Compound & Space group & System & Method & Remark & Vacuum work function [eV] & experimental value \\
\hline
TaNbP$_2$ & Imm2 & (010)-oriented surface, 8.3 Å thick film & DFT-PBE & - & 4.9 & - \\
PtCu3 & Pm-3m & (111) surface, 4.3 Å film & DFT-PBE & - & 5.1 & - \\
TaVN$_2$ & P-6m2 & (11-20)-oriented surface, 8.5 Å thick film & DFT (r2SCAN) & - & 4.1 & - \\
SnGeBi$_4$Se$_8$ & Cm & ultrathin sheet, 1-layer slab & PBEsol+D3(BJ) & doubtful & 5.3 & - \\
B20 cobalt monosilicide & - & (001)-oriented surface, 4.4 Å thick film & DFT-PBE & - & 4.6 & CoSi (P213): work function 4.87 eV (polycrystal) \\
MgHg$_2$ & C2/m & (001)-oriented surface, 6.8 Å thick film & DFT-PBEsol & - & 4.0 & - \\
CuPt-ordered InGaSb$_2$ & - & (11-20)-oriented surface, 6.7 Å thick film & DFT-PBEsol & - & 4.6 & - \\
cobalt monoaluminide (CoAl) & R-3m & (10-10)-oriented surface, 5.4 Å thick film & DFT-PBE & - & 4.0 & - \\
Hf$_3$TaS$_3$Se$_5$ & Pm & ultrathin sheet, 1-layer slab & vdW-DF-cx & - & 5.2 & - \\
HfZrTiN3 & Imm2 & (010) surface, 6.7 Å film & DFT-PBEsol & - & 2.6 & - \\
TaNbC$_2$ & P-6m2 & (11-20)-oriented surface, 7.4 Å thick film & DFT (r2SCAN) & - & 4.1 & - \\
Ru3Ir & Imm2 & (100) surface, 8.1 Å film & DFT-PBEsol & - & 4.7 & - \\
MnCo$_2$ & P-3m1 & (0001)-oriented surface, 11.8 Å thick film & WC & doubtful & 4.7 & - \\
CoNiSi2 & Pmm2 & (110) surface, 6.6 Å film & DFT-PBE & - & 4.8 & - \\
Nb$_3$VN$_4$ & P-6m2 & (11-20)-oriented surface, 5.8 Å thick film & DFT-PBEsol & - & 3.9 & - \\
CoCu & P6$_3$/mmc & (10-10)-oriented surface, 8.5 Å thick film & DFT-PBEsol & - & 4.9 & - \\
FeB-type titanium monosilicide & Pnma & (001)-oriented surface, 9.9 Å thick film & DFT (LDA) & - & 4.2 & - \\
H$_2$FeO$_2$ & - & Co replacing Fe (Co$_{Fe}$) in a sheet, 1-in-7 replacement & DFT-PBEsol & doubtful: two programs disagree under PBEsol & 1.7 & - \\
full-Heusler TiRu$_2$Al & - & (110)-oriented surface, 17.0 Å thick film & r2SCAN+SOC & - & 4.6 & - \\
L12 Fe$_3$Ga & - & (111)-oriented surface, 6.2 Å thick film & DFT-PBE & - & 4.6 & - \\
CrFeCoSi & F-43m & (110)-oriented surface, 8.0 Å thick film & DFT-PBE & doubtful & 4.7 & - \\
HfTiTe$_4$ & - & neutral Te monovacancy (V$_{Te}$) (next to 2 Hf and 1 Ti) in a sheet, 36-atom supercell & DFT-PBEsol & - & 4.7 & - \\
Ca2ZnN2 & I4/mmm & (100) surface, 8.9 Å film & PBE+D3(BJ) & - & 3.1 & - \\
NiAgCu$_2$ & I-4m2 & (100)-oriented surface, 5.5 Å thick film & DFT-PBEsol & - & 4.8 & - \\
Ge1 Sc2 Te4 & - & Hg-on-Sc substitution in a sheet, substituted fraction x = 1/8 & DFT-PBE & doubtful & 5.4 & - \\
NiCu4 & C2/m & (001) surface, 16.3 Å film & DFT-PBE & - & 4.4 & - \\
Fe3Co2Al & P4/mmm & (110) surface, 7.9 Å film & DFT-PBEsol & - & 4.8 & - \\
HfSeTe & - & neutral Te-on-Se antisite defect (Te$_{Se}$) in a sheet, 48-atom supercell & DFT-PBEsol & - & 4.8 & - \\
ScYN$_2$ & P4/mmm & (110)-oriented surface, 14.1 Å thick film & DFT-PBE & - & 3.2 & - \\
Ti$_2$CuAl & Pmmm & (110)-oriented surface, 9.2 Å thick film & DFT (r2SCAN) & - & 4.3 & - \\
YGa$_2$ & - & slab cut parallel to the (11-20) plane, t ≈ 13 Å, outermost Ga atoms replaced with Li & DFT-PBE & - & 3.6 & - \\
GaTe & - & Si substituting for Ga (site 2 of 3) in a sheet, 16.7% Si & r2SCAN+D3(BJ) & doubtful & 3.3 & - \\